Computed values

rev-vdW-DF2 run on Ru(10-11) with one Ru atom 4.4 Å below the surface replaced by Rh finished: Rh height above the topmost atoms of the clean surface = -4.37 Å, off-site relaxation distance of rhodium = 0.00 Å, closest rhodium–ruthenium contact distance = 2.65 Å, net Bader charge of Rh = -0.20 e, maximum displacement of the host atoms = 0.02 Å